Task: estimate the DFT-r2SCAN result for Al4BPAs4 (Imm2, orthorhombic) (with the lattice vectors of Ga4BPAs4).
Answer: mean NN distance 2.341 Å and Al-site bond length averaged over the 4 nearest neighbours 2.407 Å

Task: estimate the DFT-r2SCAN result for PbSnCdSe3 (I4mm, tetragonal) (with the lattice vectors of PbSnZnSe3).
Answer: mean NN distance 2.760 Å and Cd-site bond length averaged over the 2 nearest neighbours 2.719 Å

Q: What does DFT-HSE06 give for MgZn3Se4 (P-43m, cubic) (with the lattice vectors of MgZn3Po4)?
A: The mean NN distance is 2.775 Å and the Se-site bond length averaged over the 4 nearest neighbours is 2.785 Å.

Task: estimate the DFT-r2SCAN result for Ti2MoRh (Fm-3m, cubic) (with the lattice vectors of Ti2MoCo).
Answer: mean NN distance 2.643 Å and Rh-site bond length averaged over the 8 nearest neighbours 2.643 Å

Task: estimate the DFT-r2SCAN result for CdH2 (P42/mnm, tetragonal) (remark: doubtful).
Answer: mean NN distance 1.977 Å

Task: estimate the DFT-r2SCAN result for Ca3Hg2As4 (C2/m, monoclinic) (with the lattice vectors of Ca3Zn2As4).
Answer: mean NN distance 2.712 Å and Hg-site bond length averaged over the 4 nearest neighbours 2.713 Å

Q: What does DFT-r2SCAN give for Hf2PtGe (P21/m, monoclinic) (with the lattice vectors of Hf2CoGe)?
A: The mean NN distance is 2.596 Å and the Pt-site bond length averaged over the 9 nearest neighbours is 2.710 Å.

Q: What does DFT-r2SCAN give for Na4TeO5 (I4, tetragonal) (with the lattice vectors of Ag4TeO5)?
A: The mean NN distance is 2.072 Å and the Na-site bond length averaged over the 6 nearest neighbours is 2.507 Å.

Q: What does DFT-r2SCAN give for In5SnBi2AsTe (P1, triclinic) (with the lattice vectors of In5SnSb2AsTe)?
A: The mean NN distance is 2.739 Å and the Bi-site bond length averaged over the 4 nearest neighbours is 2.885 Å.

Task: estimate the DFT-r2SCAN result for Fe3Ir (P63/mmc, hexagonal) (under biaxial strain of +3% in the (0001) plane, other dimensions fixed).
Answer: mean NN distance 2.470 Å, minimum first-shell distance around Ir 2.543 Å and first-shell Ir bond distance (max.) 2.610 Å

Q: What does DFT-r2SCAN give for Y3Co2Pb3 (C2/m, monoclinic) (with the lattice vectors of Y3Co2Sn3)?
A: The mean NN distance is 2.748 Å and the average Pb-site bond length (first coordination sphere) is 3.140 Å.

Task: estimate the DFT-HSE06 result for MgCdSe2 (Amm2, orthorhombic) (under biaxial strain of +1% in the (100) plane, other dimensions fixed).
Answer: mean NN distance 2.607 Å, minimum first-shell distance around Cd 2.657 Å and first-shell Cd bond distance (max.) 2.790 Å

Q: What does DFT-PBEsol give for Eu3HgSTe3 (R3m, rhombohedral) (under biaxial strain of +3% in the (11-20) plane, other dimensions fixed)?
A: The mean NN distance is 3.079 Å, the minimum first-shell distance around Hg is 3.076 Å and the first-shell Hg bond distance (max.) is 3.272 Å.

Task: estimate the DFT-r2SCAN result for YbZn (Pm-3m, cubic) (with the lattice vectors of YbPt) (remark: doubtful).
Answer: mean NN distance 2.979 Å and Zn-site bond length averaged over the 8 nearest neighbours 2.979 Å

Task: estimate the DFT-PBEsol result for GdVO4 (I41/amd, tetragonal) (under biaxial strain of +1.5% in the (100) plane, other dimensions fixed).
Answer: mean NN distance 1.822 Å, minimum first-shell distance around Gd 2.336 Å and first-shell Gd bond distance (max.) 2.484 Å

Q: What does DFT-r2SCAN give for Co5NiSe8 (F-43m, cubic) (with the lattice vectors of Co5NiS8)?
A: The mean NN distance is 2.156 Å and the Se-site bond length averaged over the 4 nearest neighbours is 2.223 Å.

Task: estimate the DFT-r2SCAN result for CdIn2SiO6 (R3, rhombohedral) (uniaxial [0001] strain of +4.5%, laterally clamped).
Answer: mean NN distance 1.933 Å, minimum first-shell distance around In 2.082 Å and first-shell In bond distance (max.) 2.336 Å

Q: What does DFT-HSE06 give for Pb2CdS2Se (Imm2) (+2.25% shear strain between [001] and [100])?
A: The mean NN distance is 2.765 Å, the minimum first-shell distance around S is 2.644 Å and the first-shell S bond distance (max.) is 3.099 Å.

Q: What does DFT-r2SCAN give for LaRhNiSnSb (P4/nmm) (-3% biaxial strain in the (100) plane, other dimensions held)?
A: The mean NN distance is 2.638 Å, the minimum first-shell distance around La is 3.283 Å and the first-shell La bond distance (max.) is 3.395 Å.

Task: estimate the DFT-PBEsol result for RuCoNiCu2Al5 (Amm2, orthorhombic) (uniaxial [001] strain of -3.6%, laterally clamped).
Answer: mean NN distance 2.448 Å, minimum first-shell distance around Co 2.396 Å and first-shell Co bond distance (max.) 2.975 Å

Task: estimate the DFT-HSE06 result for RbMgAs (P4/nmm) (on the lattice of RbMgSb).
Answer: mean NN distance 3.109 Å and As-site bond length averaged over the 4 nearest neighbours 2.798 Å

Task: estimate the DFT-r2SCAN result for V10CuAu (C2/m, monoclinic) (+1.5% shear deformation between [010] and [100]).
Answer: mean NN distance 2.485 Å, minimum first-shell distance around Au 2.635 Å and first-shell Au bond distance (max.) 3.032 Å

Q: What does DFT-PBEsol give for Fe3N8 (R-3m) (spins up-up-down)?
A: The mean NN distance is 1.434 Å.

Task: estimate the DFT-r2SCAN result for TiCoIrAl (P4222, tetragonal) (with the lattice vectors of TiCoNiAl).
Answer: mean NN distance 2.509 Å and Ir-site bond length averaged over the 14 nearest neighbours 2.690 Å